Calculated properties

[r²SCAN with half a core hole] a-In–Ga–Zn–O with cation ratio In:Ga:Zn = 2:1:2, O atom (neighbours Ga at 1.85 Å (which has 5 O), In at 2.08 Å (5 O), In at 2.24 Å (6 O), Zn at 2.31 Å (5 O)), quenched, defect-free, sample ID 2, 1 eV broadening applied, energy calibrant: measured ZnO peak (remark: such values missed their lab check; a learned potential made the glass): O K-edge XANES onset energy at σ = 0.25 Mb = 531.77 eV, spectral centroid E_c of the oxygen K-edge absorption in the range 528 to 548 eV = 539.01 eV, position of the 1st of 3 absorption peaks at the O K edge = 533.9 eV, O K-edge absorption peak energy (2nd of 3 peaks) = 535.3 eV, O K-edge photoabsorption peak location (no. 3 of 3) = 539.5 eV